First-principles data

HSE06 run on spinel ZnGa2O4 in Fd-3m, substitutional Bi impurity at the Zn site (Bi_Zn), 1 out of 4 (remark: doubtful: it includes the strain energy of another functional's geometry) finished: substitution energy = 5.04 eV
rev-vdW-DF2 run on Ta2CuS4 in P3m1, Br substituting for S (site 4 of 4), 1 in 16 finished: substitution energy = 1.08 eV
BEEF-vdW run on W2NCl8 in P-1, substitutional O impurity at the N site (O_N), 1 out of 4 (remark: doubtful: it includes the strain energy of another functional's geometry) finished: substitution energy = -1.93 eV
PET-MAD-S 1.6 (machine-learned potential) run on MgHfPd2 in P63/mmc, Au substituting for Pd, 1 in 16 finished: substitution energy = 0.14 eV
GGA-PBEsol run on La2MnIr3 in R-3m, substitutional Pt impurity at the Ir site (Pt_Ir), 1 out of 12 finished: substitution energy = -0.62 eV
r²SCAN run on Au4Zn3In in Pmma, substitutional Cd impurity at the In site (Cd_In), 1 out of 4 (remark: doubtful: it includes the strain energy of another functional's geometry) finished: substitution energy = -0.22 eV
r²SCAN run on TiMoN2 in P-3m1, C substituting for N, 1 in 18 finished: substitution energy = 1.90 eV
HSE06 run on Ta4VC5 in I4/mmm, substitutional O impurity at the C site (O_C) (next to 6 Ta), 1 out of 25 (remark: doubtful: it includes the strain energy of another functional's geometry) finished: substitution energy = -2.46 eV
r²SCAN run on CaAu2In in P63/mmc, substitutional Ga impurity at the In site (Ga_In), 1 out of 8 finished: substitution energy = 0.22 eV
HSE06 run on ZnAl2Se4 in I-42m, Mg substituting for Al, 1 in 10 (remark: doubtful: it includes the strain energy of another functional's geometry) finished: substitution energy = 1.19 eV
r2SCAN+SOC run on Mg2Y in I41/amd, Lu substituting for Y, 1 in 8 (remark: doubtful: it includes the strain energy of another functional's geometry) finished: substitution energy = 0.15 eV
MS1 run on BaLaCuS2Se in Cmcm, substitutional Cl impurity at the Se site (Cl_Se), 1 out of 6 (remark: doubtful: it includes the strain energy of another functional's geometry) finished: substitution energy = 0.48 eV